[rVV10] trigonal Sn3Se4Te2 (space group P3m1, #156): DOS within ~0.2 eV of E_F = 0.395 states/eV per atom
[r2SCAN meta-GGA] rhombohedral ZrTi4Nb3N8 (space group R3m, #160), at 10 GPa: volumetric strain = -3.089 %
[GGA-PBEsol] LiNbS2 (space group P-6m2), -1% biaxial strain in the (0001) plane: computed bandgap = 0.0 eV
[rev-vdW-DF2] trigonal Ge2Ga2O5 (space group P-3m1, #164): electron band mass = 0.98 m₀
[rev-vdW-DF2] tetragonal ordered Ge0.25Si0.75O2 (space group P-4m2, #115), at 6 GPa: electron band mass = 1.06 m₀
[GGA-PBEsol] Fe2NiB3 (space group Cmcm), -4.5% biaxial strain in the (001) plane (remark: doubtful: it includes the strain energy of another functional's geometry): elastic strain energy = 20.09 meV/atom
[MACE-MPA-0+D3(BJ) (machine-learned potential)] rhombohedral CaAl2ZrO6 (space group R32, #155) (remark: without LO-TO splitting): maximum zone-center phonon frequency (no LO-TO splitting) = 792 cm-1
[GFN1-xTB (tight binding)] monoclinic NbTi3O8 (space group P2/m, #10): cell volume per atom = 9 A^3/atom
[PW91] orthorhombic AuSn8Sb (space group C222, #21) (remark: doubtful: it includes the strain energy of another functional's geometry): heat of formation = 0.0 eV atom⁻¹
[GGA-PBEsol] orthorhombic KLaHf2O6 (space group Amm2, #38): orientationally averaged effective hole mass (harmonic average) = 1.375 m₀
[RPBE] trigonal InAlPAs (space group P3m1, #156): computed bandgap = 0.6 eV
[PET-OMat-S (machine-learned potential)] tetragonal CoNiZnSn (space group P4mm, #99), -1.2% (001) biaxial strain: cell volume per atom = 14 A^3/atom